GGA-PBEsol run on Hf2FeZn3 [R-3m, rhombohedral] finished: elastic constant C33 = 233.1 GPa, elastic constant C44 = 91.86 GPa, frequency of the highest optical mode at Γ in the computed cell = 328.9 cm-1, maximum local spin moment = 1.372 Bohr magnetons, ν_VRH = 0.262, vL (polycrystal) = 4.544 km s⁻¹
HSE06 hybrid DFT run on BaAuZnGa2 [I-4m2] finished: lowest optical-branch frequency at the BZ center (negative for an imaginary mode) = 29.44 cm-1
HSE06 hybrid DFT run on Rb2ZnGeSe4 [I-42m, tetragonal] finished: cell length a = 8.357 angstrom, lattice parameter c = 6.658 angstrom, mass per unit volume = 4.462 g/cm^3, mean nearest-neighbour (NN) spacing = 2.635 angstrom
r2SCAN+SOC run on SrCuZnGa2 [I-4m2, tetragonal] finished: ΔEf = -0.36 eV/atom
GGA-PBEsol run on CsScTe2 [R3m, rhombohedral] finished: θD^el = 189.6 K
r2SCAN meta-GGA run on Sr2CdO3 [I4/mmm, tetragonal], pressurized to 4 GPa finished: atomic volume = 15.2 Å3/atom
SCAN+rVV10 run on CsRbI2 [P4/mmm] finished: conduction-band effective mass = 0.29 m_0
GGA-PBEsol run on VCr2 [Fd-3m] finished: lowest optical-branch frequency at the BZ center (negative for an imaginary mode) = 209.9 cm-1
HISS run on K3RbCu2Sb2 [Pm, monoclinic] finished: conduction-band effective mass = 0.39 m_0
PET-MAD-S 1.6 (machine-learned potential) run on MgHg2Zn2Te5 [I-4m2, tetragonal] finished: ΔEf = -0.53 eV/atom
PET-OMat-S (machine-learned potential) run on In3GaNSb3 [Pm] finished: B0 = 42 GPa
r2SCAN meta-GGA run on SrMgZnIn2 [I-4m2, tetragonal] finished: mass per unit volume = 5.203 g/cm^3, mean nearest-neighbour (NN) spacing = 2.971 angstrom, cell length a = 4.606 angstrom, lattice parameter c = 12.24 angstrom, mean distance d_avg of the 5 nearest atoms from the In site = 2.830 angstrom
HISS run on Sn2Ge3C [P3m1, trigonal] finished: B0 = 82 GPa
r2SCAN meta-GGA run on Fr2MoOBr5 [I4mm] finished: net spin moment = 0.11 Bohr magnetons per atom
GGA-PBEsol run on Zn4SSe2Te [P3m1, trigonal] finished: θD^el = 268.6 K
r2SCAN meta-GGA run on MgSe (magnesium selenide) [P21/m, monoclinic], pressurized to 1.5 GPa finished: lowest optical-branch frequency at the BZ center (negative for an imaginary mode) = 50.91 cm-1
PET-OMat-S (machine-learned potential) run on In5Ni [P4/mmm, tetragonal] finished: ΔEf = 0.00 eV/atom
DD-r2SCANH run on Cs2LiAuF6 [I4/mmm], +2.25% shear strain between [110] and [001] finished: calculated minimum direct band gap = 6.328 eV
GGA-PBEsol run on CaB2Se4 [Cccm] finished: atomic volume = 20.3 Å3/atom
PET-OMat-S (machine-learned potential) run on HfRh2Ga [I4/mmm, tetragonal] finished: Voigt–Reuss–Hill shear modulus = 73.08 GPa, modulus of elasticity (Hill average) = 194.1 GPa, elastic constant C11 = 252.6 GPa, elastic constant C12 = 151.2 GPa, elastic constant C13 = 156.3 GPa, elastic constant C33 = 255.8 GPa
GGA-PBEsol run on NbVFe2Sb2 [P-4m2, tetragonal] finished: direction-averaged lattice contribution to the thermal conductivity at 300 K = 17.95 W/(m K), lattice thermal conductivity perpendicular to the c axis at 300 K = 18.91 W/(m K), c-axis lattice thermal conductivity at 300 K = 16.03 W/(m K), isotropic average of the lattice thermal conductivity tensor at 300 K in the absence of isotopic disorder = 18.07 W/(m K)
SevenNet-l3i5 (machine-learned potential) run on SrTiIrGa [F-43m, cubic] finished: atomic volume = 17.8 Å3/atom
PBEsol+DMFT run on CaRh2Ge2 [I4/mmm, tetragonal] finished: maximum long-time d-shell magnetic moment in the paramagnetic phase = 0.000 Bohr magnetons, largest instantaneous d-electron local moment = 1.160 Bohr magnetons, quasi-particle mass in units of the bare band mass = 1.054
TM run on In2AlP2As [P-3m1, trigonal] finished: density of states N(E) averaged over approximately EF ± 0.2 eV = 0.411 states/eV per atom